- LiBa₄BiTe₃ (Pnma, #62): r2SCAN+rVV10 net magnetization 0.00 μ_B/atom
- Hf₅In₂B₈ (Immm, #71): DFT-r2SCAN net magnetization 0.00 μ_B/atom
- γ-gallium monoselenide: vdW-DF-cx net magnetization 0.00 μ_B/atom
- Cd₁₅Be₄GaS₂₀ (P1, #1): r2SCANh net magnetization 0.00 μ_B/atom